Simulation summary

1. CF3C(O)O adsorbed on Rh(100): rev-vdW-DF2 smallest bond length between O of the adsorbate and Rh of the surface 2.09 angstrom, intra-adsorbate O–C bond length 1.26 angstrom, r(C–C) within the adsorbate 1.55 angstrom, longest C-F bond length in the adsorbate 1.36 angstrom